Computed values

PBEsol gives Al6AgCa in P4/mmm, #123 a bulk modulus of 71 GPa. r2SCAN predicts that NbPt3 in Pm-3m (on the lattice of NbRh3) (remark: without LO-TO splitting) has a highest phonon wavenumber at q = 0 (without LO–TO splitting) of 214 cm-1. PET-OMat-S (machine-learned potential) gives NbZrCN in P2_1/m, #11 a shear modulus (VRH average) of 132.3 GPa, a Young's modulus (Voigt–Reuss–Hill average) of 336.8 GPa, a Poisson's ratio from the Hill-averaged bulk and shear moduli of 0.273, a longitudinal sound velocity v_l (polycrystalline) of 7.602 km/s, an isotropic aggregate V_S of 4.251 km/s and a Debye characteristic temperature from elastic data of 616.9 K. SevenNet-l3i5 (machine-learned potential) gives ZnCdSrSi2 in I-4m2, #119 a softest optical mode frequency at q = 0 (negative if unstable) of 49.06 cm-1. HSE06 gives Au4V in I4/m, #87 (remark: not the ground state) a formation energy from the elements of -0.15 eV atom⁻¹. HSEsol gives RuMo in Pmma, #51 (remark: without LO-TO splitting) a highest phonon wavenumber at q = 0 (without LO–TO splitting) of 211 cm-1. PET-OMat-S (machine-learned potential) predicts that Ca4PtPd in C2/m has a formation energy from the elements of -0.52 eV atom⁻¹. r2SCAN predicts that Ta2TiC2 in Immm, #71 (on the lattice of HfTa2C2) has a calculated energy gap of 0.00 eV. PBEsol predicts that InMo2C in P-6m2, #187 has an intrinsic resistivity at 300 K of 31.9 micro-ohm cm. PET-MAD-S 1.6 (machine-learned potential) predicts that ordered GeS0.2Se0.2Te0.6 in Cm, #8 has a formation energy from the elements of -0.08 eV atom⁻¹. LDA gives Ni7Ag in P4/mmm, #123 (remark: doubtful: it includes the strain energy of another functional's geometry) a formation energy from the elements of 0.11 eV atom⁻¹. LDA predicts that calcium chloride in R-3m, #166 has a highest phonon frequency at q = 0 for the cell used in the calculation of 301.6 cm-1. PET-OMAD-S (machine-learned potential) predicts that V2W4CN5 in P3m1, #156 has a softest optical mode frequency at q = 0 (negative if unstable) of 67.56 cm-1. r2SCAN predicts that SnRb2TeO6 in R3, #146 (on the lattice of K2SnTeO6) has a static ε_r of 6.7. vdW-DF2 gives WZr2Si6 in C222, #21 (on the lattice of Ta2WSi6) an electronic DOS in a window of about ±0.2 eV centered on the Fermi energy of 0.227 states/eV per atom. PET-OMAD-S (machine-learned potential) gives GaAl3As4 in I-42m a C44 of 48.25 GPa, a Poisson's ratio from the Hill-averaged bulk and shear moduli of 0.267, a calculated Vickers hardness (empirical relation) of 5.538 GPa, a longitudinal sound velocity v_l (polycrystalline) of 5.311 km/s, an isotropic aggregate V_S of 2.996 km/s and a Debye characteristic temperature from elastic data of 349.5 K.